Calculated properties

Crystal & Symmetry & Method & Lattice parameter a [Å] & Unit-cell edge length c [Å] \\
\hline
cobalt nickel silicide CoNiSi$_{4}$ & #123 & r2SCAN & 3.772 & 5.326 \\